Compound, Space group, Functional, Remark, Formation energy [eV per atom], experimental value
HfNi₄Pt, "F-43m, cubic", RPA@PBEsol, doubtful: it includes the strain energy of another functional's geometry, -0.50, -
Ni₄SbSn₃, "C2/c, monoclinic", r2SCAN meta-GGA, -, -0.25, -
C₂₈H₂₄N₂O₄S₄, "P-1, triclinic", BLYP+D3, doubtful: it includes the strain energy of another functional's geometry, -0.19, -
Cu₃MoNi₃Ru, "Amm2, orthorhombic", SevenNet-0 (machine-learned potential), -, 0.09, -
As₂GaIn₃Sb₂, "Pm, monoclinic", DFT (PBEsol), -, -0.10, -
Mg₂O₃Ta, "P-3m1, trigonal", r2SCAN meta-GGA, -, -2.54, -
Fe₂PbSi, "P4/mmm, tetragonal", RPA@PBEsol, doubtful: it includes the strain energy of another functional's geometry, 0.25, -
Fe₄LiSb₄U, "Cmmm, orthorhombic", r2SCAN meta-GGA, -, -0.08, -
Be₄Hg₃S₃Te₄, "R3m, rhombohedral", DFT (PBEsol), -, -0.27, -
Hg2Cd4S3Se3, P3m1, r2SCAN meta-GGA, -, -0.57, -
AlCu₃, "P6₃/mmc, hexagonal", LAK, doubtful: it includes the strain energy of another functional's geometry, -0.16, AlCu3 (phase not stated): formation enthalpy = -16.8 kcal/mol (298 K)
GaN₃ScY, "Imm2, orthorhombic", DFT-LDA, doubtful: it includes the strain energy of another functional's geometry, -1.45, -
ordered BeSe₀.₅S₀.₅, "P-4m2, tetragonal", HSE06 hybrid DFT, doubtful: it includes the strain energy of another functional's geometry, -1.05, -
C₈H₇BrSe₂, "P-1, triclinic", DFT-LDA, doubtful: it includes the strain energy of another functional's geometry, 0.08, -
B₄CoNi₂Pt, "Pm, monoclinic", PET-OMat-S (machine-learned potential), -, -0.18, -
β-quartz-type aluminum orthophosphate, -, WC, doubtful: it includes the strain energy of another functional's geometry, -2.61, "AlPO4 (phase not stated): formation enthalpy = -1733.8 kJ/mol (single crystal, 298 K)"